Simulation summary

- amorphous In-Zn-O with In:Zn = 1:2, Zn atom (bonded to 5 O; 3.55 Å from the defect) at interstitial H (charge -1; as a hydroxyl; nearest metals Zn at 2.2 Å, Zn at 2.4 Å, Zn at 2.5 Å, Zn at 2.5 Å and Zn at 2.6 Å): HSE06 on r²SCAN geometries (remark: such values missed their lab check; a learned potential made the glass; it may ionize in a larger cell; metals trap two of the electrons, and in HSE06 such forms are almost never as stable as charge +1; includes a lasting rearrangement of the glass) electric quadrupole interaction constant C_Q(⁶⁷Zn) 17.9 MHz
- amorphous In-Zn-O with In:Zn = 1:5, Zn atom (bonded to 4 O; 3.82 Å from the defect) at an O vacancy (charge 0; the missing O was bonded to 2 In and 2 Zn; nearest metals In at 1.2 Å, Zn at 2.0 Å, In at 2.5 Å, Zn at 2.7 Å and Zn at 3.6 Å): HSE06 on r²SCAN geometries (remark: such values missed their lab check; a learned potential made the glass) electric quadrupole interaction constant C_Q(⁶⁷Zn) 12.8 MHz
- amorphous Ga-Zn oxide (Ga:Zn = 1:5), Zn atom (bonded to 3 O and 1 H; to 4 O without the defect; 1.79 Å from the defect) at an O vacancy holding one H (charge +1; as H on metal; the missing O was bonded to 1 Ga and 2 Zn; nearest metals Ga at 1.8 Å, Zn at 1.9 Å, Zn at 2.4 Å, Zn at 3.3 Å and Zn at 3.6 Å): HSE06 on r²SCAN geometries (remark: such values missed their lab check; a learned potential made the glass; the sign means little, as η is near 1) electric quadrupole interaction constant C_Q(⁶⁷Zn) -19.4 MHz